We ran rev-vdW-DF2 on the reaction SiH3Br* → SiH2Br* + H* on Mo/Si-terminated tetragonal MoSi2(110) (remark: it probably has a faster way to split; the saddle is mainly another motion than the bond's breaking; further bonds break past the saddle) and found that its stretched Si-H bond length in the TS geometry (bond breaking) is 2.33 Å, its modulus of the imaginary harmonic frequency of the transition structure on a rigid slab is 143 cm-1, its net Bader charge of the adsorbate at the transition state is -0.64 e and its ZPE correction to the forward barrier is -0.09 eV.

When the reaction SiH3Cl* → SiH2Cl* + H* on Si-terminated CoSi2(111) precovered with 2.7 Me-amd per nm² (1.49 nm² cell, Me-amd: N,N'-dimethylacetamidinate) is calculated with rev-vdW-DF2 (remark: the layer has a lower arrangement that the search missed; DFT didn't follow the whole path), the stretched Si-H bond length in the TS geometry (bond breaking) is 1.60 Å, the modulus of the imaginary harmonic frequency of the transition structure on a rigid slab is 70 cm-1, the net Bader charge of the adsorbate at the transition state is -0.46 e and the ZPE correction to the forward barrier is -0.07 eV.